Cu2O(100) with 5.6 bridging OH per nm² (a model of copper's native oxide), reaction O-H* + Ru(PhEt)(Et-chd) → O-Ru(Et-chd)(PhEt·H)* (Ru(PhEt)(Et-chd) = (1-ethyl-1,4-cyclohexadiene)(ethylbenzene)ruthenium), 1.43 nm² cell by optB88-vdW//r2SCAN+rVV10 (remark: r2SCAN+rVV10 missed its lab check on barriers; a lower path may exist; crowded by its periodic images) → activation barrier relative to the adsorbed state 1.66 eV
one Mn atom on free-standing monolayer 1T-HfSe2 with one Se vacancy in the upper face, where it lands from above, in a periodic sheet of 47 atoms by r2SCAN+rVV10 (remark: the spin state depends on the k-mesh) → E<sub>HOMO</sub> vs. vacuum level on the side with the atom -4.84 eV, lowest unoccupied molecular orbital (LUMO) energy with respect to the vacuum on the atom's side of the sheet -4.70 eV